DFT results

a cluster of 5 ruthenium atoms on the (101) face of α-cristobalite SiO₂ bearing 4.9 silicon-bound CH₃ groups per square nanometer (lowest form found, unreacted with the surface) was studied in DFT (PBEsol) (remark: the same calculation in r2SCAN+rVV10 missed its lab check; rests on an intact structure that is metastable against reacting with the surface), where its E_b = [n E_adatom/slab − E_cluster/slab − (n − 1) E_slab]/n equals 2.75 eV, its binding energy of one atom to the rest of the adsorbed cluster, relative to an isolated adatom (positive if bound) equals 4.47 eV and its reaction energy for dissociation into adsorbed fragments of 3 and 2 atoms equals 6.62 eV.

aqueous [As(HO2)3(OH)3]⁻ (octahedral, singlet, ligand bound by 3 O, protonated at O ×3; ligand, in any protonation state: peroxide) was studied in ωB97M-V/SMD//B3LYP-D4 with no outer waters, where its E_HOMO equals -9.903 eV, its lowest virtual orbital energy ε_L (possibly a diffuse state) equals 0.768 eV, its Gibbs energy of solvation in a continuum solvent equals -313.9 kJ/mol and its electric dipole moment μ (centre-of-mass origin) equals 3.57 D.

Al₀.₆₇Sc₀.₃₃N constrained to the flat-layered hexagonal structure and containing 6.25% Zn on a cation basis plus compensating V_N on 2.08% of the N sublattice (stress-free, one quasi-random Al29Sc16Zn3N47 cell) was studied in r2SCAN+rVV10, where its effective CN of Al equals 4.5, its mean interatomic distance from Al to its bonded neighbors equals 1.975 Å, its effective CN of Sc equals 4.7, its mean interatomic distance from Sc to its bonded neighbors equals 2.104 Å, its effective CN of Zn equals 4.0 and its mean interatomic distance from Zn to its bonded neighbors equals 2.060 Å.

Within PBE0-D3(BJ) on r2SCAN+rVV10 geometries, the reaction Si-N + H2S → Si-SH + H-N of one molecule with one Si-N bond in amorphous SiN:H network in which H makes up 20% of the atoms (Si₄₄N₆₂H₂₆ cell) (at one 1.79 Å bond picked for a low transition state, for a low product and as typical, with the attacked Si bonded to 1 H and 3 N, and the leaving N to 1 H and 2 Si at angles of 109° and 136° to the bond) (remark: the same calculation in r2SCAN+rVV10 missed its lab check on reaction energies; the glass is a bond-switching model; includes a lasting rearrangement of the glass) is found to have a ΔE_r with respect to the isolated gas molecule and the empty glass host (exothermic if < 0) of -1.36 eV.

Within r2SCAN meta-GGA, interstitial Ge in a-SiN:H with 20 at.% H (charge +2, Fermi level at mid-gap, mean over cells' lowest sites) (remark: not checked against measurements; the glass is a bond-switching model; the guest binds to a flaw of the glass in some cells) is found to have a solution energy relative to bulk Ge of 3.27 eV and an incorporation energy relative to an isolated Ge atom of -0.61 eV.

polar Pca2₁ ZrO₂ with cation-site fractions of 6.25% Gd and 6.25% Nb (stress-free, one quasi-random Zr28Gd2Nb2O64 cell) was studied in HSE06 hybrid DFT (remark: not checked against measurements), where its a-axis lattice constant equals 5.282 Å, its unit-cell dimension along the b axis equals 5.073 Å and its c-axis length equals 5.099 Å.

Within HSE06 on r2SCAN geometries, an O atom (bonded to 2 In and 2 Zn at 1.87 to 2.30 Å) in a-InGaZnO₄ (defect-free, quenched sample 8) (remark: such values missed their lab check; a learned potential made the glass) is found to have a nuclear quadrupole coupling constant C_Q of ¹⁷O of -2.67 MHz.

Within RPBE on r2SCAN geometries, one impact of a neutral 25 eV He atom on MoS₂ (monolayer) (incident along the normal, on a line that passes 1.44 Å from S at the top and 1.89 Å from S at the top, slab at 0 K, at the moment of the greatest force on the projectile) (remark: not checked against measurements; one trajectory, not a mean) is found to have a potential energy change ΔE_pot from the resting slab and far-off projectile of 5.15 eV.

Within RPBE, Al4Ca (I4/mmm) (remark: not checked against measurements) is found to have an electron-phonon mass enhancement parameter λ of 0.449, an a-axis transport EPC constant of 0.514, a transport EPC constant λ_tr (c axis) of 0.420 and a logarithmic average phonon frequency ω_log of 12.6 meV.

the gas-phase dissociation Ru(MeCp)(dmpd)⁻ (rearranged) → Ru(dmpd)⁻ + MeCp (dmpd: 2,4-dimethylpentadienyl) was studied in ωB97M-V//ωB97X-D3(BJ) (remark: not checked against measurements; the ion is at best metastable), where its energy of dissociation at 0 K equals 4.30 eV.

the gas-phase dissociation SnHMe3 → SnMe3 + H was studied in r2SCAN-D4//ωB97X-D3(BJ) (remark: not checked against measurements), where its dissociation energy at 0 K equals 3.12 eV.

Within HSE06 hybrid DFT, freestanding monolayer h-BN with Sb substituted at the N site (remark: depends on the cell's size; not checked against measurements) is found to have a formation energy when neutral (from solid Sb and N2 gas) of 6.30 eV.

Within r2SCAN meta-GGA, a peroxide defect (q = +2) formed by hole self-trapping in amorphous In-Zn oxide with In:Zn = 2:1 (mean over sites at the top of the valence band, Fermi level at the conduction band minimum, against the perfect film) (remark: a learned potential made the glass; not checked against measurements, and a related check on crystals missed) is found to have an energy required to form the defect in charge state +2 of 1.91 eV.

Within PBEsol on r2SCAN geometries, Al on Ti's site (2.0 Å into the amorphous Al2O3 from the electrode's outer plane; nearest its centre are Al at 0.0 Å, O at 1.8 Å and O at 1.8 Å) in a stack of amorphous Al₂O₃ capacitor with TiN(001) electrodes and 5.2 excess O atoms per nm² (remark: atoms' shifts narrowly missed their lab check; one small model of the interface; the stack has a lower, rebuilt form; includes a wider rearrangement of the stack; atoms move off their sites) is found to have a defect-induced Al 2p BE shift in the initial-state approximation (one atom, 3.4 Å from the defect center) of 0.93 eV, a defect-induced Al 2p BE shift in the initial-state approximation (one atom, 3.5 Å from the defect center) of 0.73 eV, a defect-induced O 1s BE shift in the initial-state approximation (one atom, 3.5 Å from the defect center) of 0.49 eV and a defect-induced Ti 2p BE shift in the initial-state approximation (one atom, 3.5 Å from the defect center) of -0.01 eV.

Within RPBE//rev-vdW-DF2, CH₃NCH(ads) on the mixed Sc–Si termination of ScSi(010) (unit cell edges c < a < b) (remark: the same calculation in rev-vdW-DF2 missed its lab check) is found to have a formation energy (gas-phase references: CH₄, NH₃, H₂) of 2.84 eV.

the gas-phase reaction Sr(dmap)2 + H2O → Sr(OH)(dmap) + Hdmap (dmap: 1-dimethylamino-2-propoxo) was studied in CCSD(T)//PBE0-D3(BJ) (remark: not checked against measurements; the saddle lies below the separated products; the reactants first form a complex; the barrier from the reactants' complex may be much higher), where its one-step activation enthalpy at 298 K relative to the separated reactants equals -95.2 kJ/mol.

Within ωB97M-V//ωB97X-D3(BJ), the gas-phase dissociation HfPh(OMe)3⁺ (rearranged) → HfPh(OMe)2 + OCH3⁺ (rearranged) (remark: not checked against measurements) is found to have an energy of dissociation at 0 K of 4.66 eV.

Within transition-state theory on r2SCAN+rVV10, the reaction O-H* + TiCl4 → O-TiCl3* + HCl at a full inhibitor layer of bis(dimethylamino)dimethylsilane (bound by SiMe2(NMe2)2 + H* → SiC4H12N* + C2H7N; 2.0 per nm²) on amorphous TiO₂ with 4.1×10¹⁴ OH/cm² (1.46 nm² cell, gas at 10 Pa) (remark: not checked against measurements; from a constrained structure, not a true saddle; one patch of a glass that a learned potential made; the products lie above the transition state; with estimated vibrations) is found to have a log10(r_net / s⁻¹) per site at 150 °C, competing reactions neglected of -3.1, a log10(r_net / s⁻¹) per site at 250 °C, competing reactions neglected of -2.1 and a log10(r_net / s⁻¹) per site at 350 °C, competing reactions neglected of -1.3.

Within TASK, tungsten substituting for gallium together with added hydrogen near the amorphous SiO₂/amorphous InGaZnO₄ interface (2.7 Å into the amorphous InGaZnO4 from interface 1) (remark: one site in one model; shallow levels aren't counted; the passivant doesn't stay bonded at the defect; includes a wider rearrangement of the stack; its depth differs with its charge) is found to have a stable charge state at the a-InGaZnO₄ VBM of 4 e and a defect charge state with the Fermi level at the conduction band edge of amorphous InGaZnO₄ of 1 e.

Within harmonic transition-state theory on rev-vdW-DF2, COH(ads) → CO(ads) + H(ads) on the Mo(111) surface (remark: this method missed its lab check on barriers) is found to have a log₁₀ of the forward rate constant k_f (s⁻¹) at 200 °C of 10.9, a log₁₀ of the forward rate constant k_f (s⁻¹) at 300 °C of 11.4, a log₁₀ of the forward rate constant k_f (s⁻¹) at 400 °C of 11.7 and a log10 of the backward rate constant in site⁻¹ s⁻¹ at 300 °C and unit coverages of 1.7.

Within rev-vdW-DF2, anti-ReO3 Cu₃N is found to have a d_min(Cu-Cu) of 2.694 Å and a shortest Cu-N interatomic distance of 1.905 Å.

An In atom (bonded to 6 O; to 5 O without the defect; 2.56 Å from the defect) at interstitial H (charge -1; as a hydroxyl; nearest metals In at 2.6 Å, Ga at 2.7 Å, In at 2.7 Å, In at 2.7 Å and In at 2.8 Å) in amorphous indium gallium zinc oxide with an atomic ratio of In:Ga:Zn = 10:1:1 was studied in r2SCAN meta-GGA (remark: such values missed their lab check, which had only other elements; a learned potential made the glass; it may ionize in a larger cell; metals trap two of the electrons, and in HSE06 such forms are almost never as stable as charge +1), where its C_Q (e²qQ/h) of ¹¹⁵In equals -171 MHz and its quadrupolar asymmetry equals 0.84.

Within DFT-LDA, O-deficient, N-doped monoclinic Hf₀.₅Zr₀.₅O₂ (P21/c), 3.12% of anion sites holding N and 1.56% of O sites empty for charge neutrality (clamped to the polar phase's (001) plane at +2% biaxial strain, in its own lowest orientation, one quasi-random Hf16Zr16O61N2 cell) (remark: not checked against measurements) is found to have a mean static k value at fixed strain of 18.3, a low-frequency clamped dielectric constant normal to the film, long and twofold axes in-plane of 20.4, a mean optical dielectric constant of 5.20, a minimum principal static dielectric constant (clamped, constant strain) of 15.8, an intermediate principal static κ at fixed strain of 18.8 and a maximum principal value of the clamped static dielectric tensor (constant strain) of 20.4.

The reaction Al-N + H2O → Al-OH + H-N of one molecule with one Al-N bond in Al₃O₃N (amorphous) (at one 1.87 Å bond picked for a low transition state, with the attacked Al bonded to 2 O and 2 N, and the leaving N to 4 Al at angles of 82°, 110° and 156° to the bond) was studied in r2SCAN+rVV10 (remark: not checked against measurements; a learned potential made the glass; other bonds change too; the search is unsure in glasses with a metal), where its energy of the unreacted molecule adjacent to the bond vs. the isolated molecule and guest-free glass equals -0.19 eV.

the reaction Ru(chd)(CO)3(g) + 3 [AlH(CH3)2]2(g) → RuAl6(s) + chd(g) + 3 CO(g) + 6 CH3(g) + 6 CH4(g) (chd: 1,3-cyclohexadiene) was studied in optB88-vdW//rev-vdW-DF2 (remark: this method missed its lab check, putting depositions too far uphill), where its ΔE_rxn (electronic) equals 9.88 eV, its reaction free energy at 200 °C with each gas at 1 bar equals 2.21 eV, its reaction free energy at 300 °C with each gas at 1 bar equals 0.70 eV and its reaction free energy at 400 °C with each gas at 1 bar equals -0.78 eV.

Within HSE06 on r2SCAN geometries, an O atom (neighbours Ga at 1.79 Å (which has 3 O), Zn at 1.94 Å (5 O), Zn at 1.97 Å (4 O); 2.89 Å from the defect) at an O vacancy (charge +1; the missing O was bonded to 3 Ga; nearest metals Ga at 1.6 Å, Ga at 1.9 Å, Ga at 2.7 Å, Zn at 3.2 Å and Zn at 3.2 Å) in amorphous Ga-Zn oxide (Ga:Zn = 1:1) (remark: not checked against measurements; a learned potential made the glass; this form is never the stable one in HSE06) is found to have an isotropic component of the ¹⁷O hyperfine tensor of -18.1 MHz, a principal ¹⁷O HFCC (smallest in magnitude) of -1.1 MHz, a ¹⁷O hyperfine coupling A_yy (intermediate-magnitude principal value) of -1.5 MHz and a principal value of A(¹⁷O) with the largest magnitude of -51.7 MHz.

Within RPBE on r2SCAN geometries, an extra Ru atom in amorphous Ni55W45 (relaxed from the largest voids, mean over sites) (remark: not checked against measurements; a learned potential made the glass) is found to have a solution energy relative to bulk Ru of 0.08 eV and an E_sol at the TS of the minimum-barrier hop (vs. bulk Ru) of 2.32 eV.

Within r2SCAN ΔSCF on r2SCAN+rVV10 geometries, a Cl atom (bonded to P; one of 3 alike) of intact adsorbed PCl3 on bare (100)-oriented silicon surface with asymmetric dimers in a primitive (2×2) pattern (coverage 0.85 per nm²) (remark: its lab check passed, but had no case like this; at best metastable, as a reacted form is lower; less sure, as electrons probably drifted into a level that the hole pulls down) is found to have a Cl 2p3/2 BE (vs. E_vac of the adsorbate-free surface, one-point calibration to experiment) of 205.22 eV.

an isolated platinum adatom on the (100) surface of copper subjected to 1.5% tensile biaxial strain was studied in r2SCAN+rVV10, where its closest Cu separation at the diffusion saddle point (lowest-barrier hop) equals 2.33 Å, its height above the topmost atom of the clean surface at the saddle point of the lowest-barrier hop equals 1.72 Å, its Bader charge at the transition state for the most favourable hop equals -0.52 e and its magnitude of the adatom's Hirshfeld magnetic moment (spin only) at the easiest hop's transition state equals 0.00 μ_B.

Within rev-vdW-DF2, solid Pd(C8H8F6NO2)2 (C8H8F6NO2 has SMILES COCCN=C(C=C([O-])C(F)(F)F)C(F)(F)F) (molecular crystal, space group P-1, 2 formula units per primitive cell, an ordered model of a disordered crystal) is found to have a mass density of 2.009 g/cm³.

The reaction B-N + H2 → B-H + H-N of one molecule with one B-N bond in SiBCN glass (H atomic fraction 8%, model stoichiometry Si₂₈B₂₄N₅₄C₈H₁₀) (at one 1.55 Å bond picked for a low transition state, with the attacked B bonded to 3 N, and the leaving N to 2 B and 1 Si at angles of 105° and 118° to the bond) was studied in r2SCAN+rVV10 (remark: this method missed its lab check on reaction energies; the glass is a bond-switching model; this glass's gap and easiest reactions may be those of defects), where its ΔE_r with respect to the isolated gas molecule and the empty glass host (exothermic if < 0) equals -1.20 eV.

the aqueous cleavage of the In-O bond of In(OH)2(H2O)-OZn(OH)(H2O)2 (a cluster model of an oxide of In, Ga, Zn or Sn, such as IGZO or ITO) by HCl (3 further explicit waters, etchant at 1 mol/L, its parts already together, a path on which the metal first binds the new group) was studied in ωB97M-V/SMD//B3LYP-D4 (remark: this method missed its lab check; includes the metal's uptake of water; the metal may hold too few waters; forms with a further bridge, which can be much lower, were left out), where its product complex (PC) electronic energy relative to infinitely separated reactants equals -127.4 kJ/mol.